## YAcNa2S4 [P2/m], phosphorus on the sulfur site (next to 2 Ac, 3 Na and 1 Y), 1-in-16 replacement
vdW-DF2 results
calculated largest spacing between adjacent energy levels near the Fermi level: 1.633 eV
calculated HOMO-LUMO energy gap ΔEHL: 0.047 eV

## silicon dioxide (SiO2) [P6322], hydrogen on the oxygen site (site 1 of 2), 1-in-24 replacement
GW (G0W0@r²SCAN) results
remark: doubtful
calculated largest spacing between adjacent energy levels near the Fermi level: 4.359 eV
measured: undoped SiO2 (quartz, P3121): band gap = 9.0 eV (approximate)

## YK2SbS4 [P2/m], neutral copper in an interstitial position, simulation box of 32 atoms
r²SCAN+D3(BJ) results
calculated largest spacing between adjacent energy levels near the Fermi level: 0.613 eV
calculated HOMO-LUMO energy gap ΔEHL: 0.486 eV

## CdTlRbSe2 [C2/m], arsenic on the selenium site (3-fold site), 1-in-12 replacement
HSE06 results
calculated largest spacing between adjacent energy levels near the Fermi level: 0.974 eV
calculated HOMO-LUMO energy gap ΔEHL: 0.889 eV
total spin moment ms of the cell: 1 Bohr magnetons
maximum local spin moment: 0.375 Bohr magnetons